crystal; case; functional; remark; average ICOHP of the intact Si–O back bonds before surface modification (lifted surface Si bonded to 2 added F) [eV]; mean ICOHP of unbroken Si–O backbonds after surface modification (lifted surface Si bound to 2 added F) [eV]
structurally rearranged amorphous SiO2 carrying free OH groups after adsorbing 5.5 HF molecules per square nanometer; 1.45 nm² supercell; r2SCAN+rVV10; "a rebuilt layer, which a real surface needn't reach; from a provisional projection; one patch of a glass that a learned potential made"; -8.58; -9.28